compound; symmetry; system; experimental value; theory; remark; result
Pd2NiTe6; P-31m, trigonal; -; -; vdW-DF-cx; -; D(E) averaged from about 0.4 eV below to about 0.4 eV above EF 0.509 states/eV per atom
(110) Au8Ag surface; I4/mmm, tetragonal; d_slab = 12.2 Å; -; MS0; -; D(E) averaged from about 0.2 eV below to about 0.2 eV above EF 0.324 states/eV per atom
Mo3VTe8; P-6m2, hexagonal; Se incorporated on the Te sublattice (Se_Te) (site 3 of 4), 1 out of 24; -; DFT-HSE06; -; "calculated maximum gap around the Fermi energy 0.456 eV; calculated energy gap between occupied and unoccupied states 0.456 eV; total magnetization of the cell 3 μB; maximum spin magnetic moment on a single atom 1.482 μB"
Sc5Co2Au; Fmmm, orthorhombic; Cu incorporated on the Au sublattice (Cu_Au), 1 out of 4; -; DFT (LDA); -; D(E) averaged from about 0.4 eV below to about 0.4 eV above EF 1.118 states/eV per atom
Nb2Fe; I4/mcm, tetragonal; -; -; DFT-PBEsol; -; D(E) averaged from about 0.4 eV below to about 0.4 eV above EF 1.175 states/eV per atom
SnPtS3Te; P3m1, trigonal; Br incorporated on the S sublattice (Br_S) (site 2 of 3), 1 out of 12; -; revTPSS; doubtful: it includes the strain energy of another functional's geometry; ΔE_sub 0.8 eV
Sc2GeSe4; R3m, rhombohedral; neutral Se vacancy (V_Se) (site 4 of 4), 28-atom cell, chemical potentials of the pure elements; -; N12; doubtful: it includes the strain energy of another functional's geometry; E_form 3.4 eV
In3Ga2Al3As8; P222, orthorhombic; -; -; DFT-HSE06; -; "calculated maximum gap around the Fermi energy 1.366 eV; calculated energy gap between occupied and unoccupied states 1.366 eV"
ZrIr2Si; -; (001) film, about 10 Å thick (on the ordered crystal's own axes); -; DFT-HSE06; -; calculated bandgap 0.0 eV
WPt4; I4/m; -; -; EAM (force field); -; V/N 16 Å^3/atom
InNiO3; R3c, rhombohedral; -; -; mBEEF; -; calculated energy gap between occupied and unoccupied states 0.000 eV
Fe2PtNi; I4/mmm; Al substituting for Fe, 1 in 16; -; PET-OMat-S (machine-learned potential); -; ΔE_sub -1.3 eV
Pd8Au; I4/mmm; (100) surface, 8.3 Å film; -; DFT-PBEsol; -; work function Φ 4.9 eV
TaNb2; -; (001) thin film, thickness t ≈ 10 Å; -; HSE12; -; work function Φ 3.7 eV
Cu5Al; P-62m, hexagonal; -; -; DFT-r2SCAN; -; formation energy from the elements -0.1 eV/atom
Ta4CoSi; I422, tetragonal; neutral Ta on the Si site (Ta_Si), 24-atom simulation cell; -; WC; -; D(E) averaged from about 0.4 eV below to about 0.4 eV above EF 0.852 states/eV per atom
SmOF; Pnma, orthorhombic; -; -; DFT-PBEsol; -; magnetization M 1.7 μB/atom
BaSiGe; P2/c, monoclinic; -; -; DFT-r2SCAN; -; "a 5.382 Å; cell parameter along the b axis 8.305 Å; cell length c 7.173 Å; calculated density 4.931 g/cc; mean nearest-neighbor separation 2.755 Å; lattice angle β of the conventional cell 90.12 degrees"
rutile TiO2; P4_2/mnm, tetragonal; -; a = 4.585, c = 2.953 Å (rutile); DFT-PBEsol; -; "a 4.591 Å; cell length c 2.939 Å"
WFeIr6; P4/mmm; -; -; PBEsol+DMFT; -; "maximum dynamically screened moment of a d shell in the paramagnetic state 2.354 μB; instantaneous d-shell moment (maximum over sites) 2.666 μB"
AgAl6; I4/mmm; -; -; DFT-HSE06; -; D(E) averaged from about 0.4 eV below to about 0.4 eV above EF 0.273 states/eV per atom
Ga8As7Sb; Pm, monoclinic; Zn incorporated on the Ga sublattice (Zn_Ga) (site 3 of 8), 1 out of 16; -; DFT-PBEsol; -; calculated energy gap between occupied and unoccupied states 0.000 eV
InTeS2; R-3m, rhombohedral; -; -; WC; -; calculated bandgap 0.0 eV
Ti6CoCu; I4/mmm, tetragonal; -; -; EAM (force field); -; lowest zone-center optical phonon frequency (negative if imaginary) 103.3 cm^-1
Ba3MnSb2O9; P-3m1; Mo substituting for Sb, 1 in 4; -; HSEsol; doubtful: the run may have ended in a false, metastable or unconverged electronic or spin state; total magnetization of the cell 9.124 μB
MoN; P3m1, trigonal; Co incorporated on the Mo sublattice (Co_Mo), 1 out of 18; -; DFT-r2SCAN; -; D(E) averaged from about 0.4 eV below to about 0.4 eV above EF 0.490 states/eV per atom
CdZn4Se2Te3; R3m, rhombohedral; -; -; r²SCAN+SOC; -; effective mass of electrons 0.10 mₑ
Rh5PtAl6; C2/m, monoclinic; -; -; DFT-HSE06; -; D(E) averaged from about 0.4 eV below to about 0.4 eV above EF 0.225 states/eV per atom
Cs2HfBrI5; I4mm, tetragonal; neutral interstitial H atom (H_i), 36-atom cell, chemical potentials of the pure elements; -; AM05; doubtful: it includes the strain energy of another functional's geometry; E_form 2.0 eV
AgPdZnSi2; C2, monoclinic; -; -; DFT-r2SCAN; doubtful; mixing energy relative to Pd2ZnSi2 and Ag2ZnSi2 in the C2/m structure 6.628 meV/atom
Sn6Si5C; Cm, monoclinic; -; -; DFT-HSE06; -; calculated bandgap 0.0 eV
Cu5Ge; C2/m; -; -; DFT-r2SCAN; -; formation energy from the elements 0.0 eV/atom